Computed values

the insertion reaction RhH(CO)4 + SiHCl → Rh(SiH2Cl)(CO)4 in the gas phase was studied in ωB97X-D3(BJ), where its reaction entropy at 298 K and 1 bar equals -170.7 J/(mol K) and its zero-point contribution to the reaction enthalpy equals 11.5 kJ/mol.